[r²SCAN on r²SCAN+rVV10 geometries] isolated slab with 8 metal-atom layers built from bulk Fm-3m HfO2 in the (111) orientation, pristine surface, fixed symmetry (remark: not checked against measurements): bulk energy of the parent phase with respect to monoclinic P21/c bulk = 233.2 meV per cation